crystal & case & functional & remark & result \\
\hline
the reaction C2H6* → C2H5* + H* on Pt(111) & - & optB88-vdW//rev-vdW-DF2 & the same calculation in rev-vdW-DF2 missed its lab check & activation energy from the adsorbed reactant 0.71 eV; transition-state energy relative to the gas-phase reactant 0.36 eV \\
bond-breaking step that turns adsorbed AlH(CH3)2Cl into adsorbed Al(CH3)2Cl plus hydrogen adatom on Al/Co-terminated CoAl(110) & - & rev-vdW-DF2 & this method missed its lab check; the barrier may be too low, as DFT didn't follow the whole path & activation energy from the adsorbed reactant 0.33 eV \\
elementary step Ti(HCl)(NH)Cl2* → Ti(NH)Cl2* + HCl* on TiN(100) with mixed N/Ti termination & - & rev-vdW-DF2 & this method missed its lab check; freeing the products takes more than this barrier; a reactant or product has no intact minimum & activation energy from the adsorbed reactant 0.12 eV \\
bond-breaking step that turns adsorbed HCN into adsorbed CH plus nitrogen adatom on Al/Ir-terminated IrAl(110) & - & r²SCAN+rVV10//rev-vdW-DF2 & the same calculation in rev-vdW-DF2 missed its lab check & activation energy from the adsorbed reactant 1.58 eV; transition-state energy relative to the gas-phase reactant 0.03 eV \\
reaction Hf(N(CH3)2)2* → Hf(N(CH3)2)* + N(CH3)2* on Si-terminated HfSi(210) (axes b < c < a) & - & r²SCAN+rVV10//rev-vdW-DF2 & the same calculation in rev-vdW-DF2 missed its lab check; the saddle has no imaginary mode on a rigid slab & activation energy from the adsorbed reactant 1.72 eV \\
H elimination from adsorbed cyclo[CH(SiH)CHCHCHCH] to adsorbed cyclo[CH(Si)CHCHCHCH] plus adsorbed H on the Si-terminated TaSi2(10-12) surface & - & rev-vdW-DF2 & this method missed its lab check & activation energy from the adsorbed reactant 0.03 eV \\
elementary step AlF3* → AlF2* + F* on the Al-terminated (110) surface of γ-TiAl & - & r²SCAN+rVV10//rev-vdW-DF2 & the same calculation in rev-vdW-DF2 missed its lab check; the slab's lower magnetic state isn't used & activation energy from the adsorbed reactant 0.84 eV; transition-state energy relative to the gas-phase reactant -1.64 eV \\
bond-breaking step that turns adsorbed CH3CHC into adsorbed CH2CHC plus hydrogen adatom on Ni/Si-terminated NiSi(111) & - & rev-vdW-DF2 & this method missed its lab check & activation energy from the adsorbed reactant 1.23 eV \\
IrI dissociation step (IrI* → Ir* + I*) on IrSi(011) with Si termination in the b < a < c setting & - & r²SCAN+rVV10//rev-vdW-DF2 & the same calculation in rev-vdW-DF2 missed its lab check; the top lies below the separated reactants or products & activation energy from the adsorbed reactant 0.57 eV \\
decomposition of surface-bound NH3 to surface-bound NH2 and hydrogen adatom on Ir(111) & - & rev-vdW-DF2 & this method missed its lab check & activation energy from the adsorbed reactant 1.32 eV; transition-state energy relative to the gas-phase reactant 0.01 eV \\
decomposition of surface-bound MoOBr to surface-bound MoBr and oxygen adatom on Mo(111) & - & r²SCAN+rVV10//rev-vdW-DF2 & the same calculation in rev-vdW-DF2 missed its lab check & activation energy from the adsorbed reactant 0.84 eV \\
reaction AlH(dmap)* → AlH* + dmap* on Al-terminated θ-CuAl2(001) & dmap: 1-dimethylamino-2-propoxide & RPBE//rev-vdW-DF2 & DFT didn't follow the whole path & activation energy from the adsorbed reactant 1.38 eV \\
dissociation of adsorbed Si2Cl6 into 2 adsorbed SiCl3 on the Si-terminated NbSi2(10-12) surface & - & optB88-vdW//rev-vdW-DF2 & the same calculation in rev-vdW-DF2 missed its lab check; the path may rise further; only an estimate, as no saddle converged & activation energy from the adsorbed reactant 0.35 eV; transition-state energy relative to the gas-phase reactant -0.32 eV \\
the reaction Zn(C2H5)(acac)* → Zn(acac)* + C2H5* on Cu(111) & acac: acetylacetonate & r²SCAN+rVV10//rev-vdW-DF2 & the same calculation in rev-vdW-DF2 missed its lab check & activation energy from the adsorbed reactant 0.30 eV; transition-state energy relative to the gas-phase reactant -1.38 eV \\
splitting of RhCl(PF3)* into co-products RhCl* and PF3* on the (211) face of rhodium & - & r²SCAN+rVV10//rev-vdW-DF2 & the same calculation in rev-vdW-DF2 missed its lab check; the slab's lower magnetic state isn't used & activation energy from the adsorbed reactant 0.17 eV \\
CCN* dissociation into CN* and C* on the Si-terminated Mo3Si(110) surface & - & r²SCAN+rVV10//rev-vdW-DF2 & the same calculation in rev-vdW-DF2 missed its lab check & activation energy from the adsorbed reactant 1.84 eV \\